Computed values

| Compound | Space group | Method | Result |
|---|---|---|---|
| KFeF₄ | Cmcm | r2SCAN+U | calculated minimum vertical gap between the valence and conduction bands 3.63 eV |
| Ti4C3 | C2/m | r2SCAN | volume per atom 12 Å³/atom |